Hf$_2$Zn$_2$LuF$_{15}$ [P2/c]
functional: PBE0
calculated smallest direct gap: 9.38 eV
density: 4.47 g/cc
energy relative to the most stable decomposition products: 20 meV per atom

beta-BaB$_4$O$_7$
functional: HSE06
calculated smallest direct gap: 8.54 eV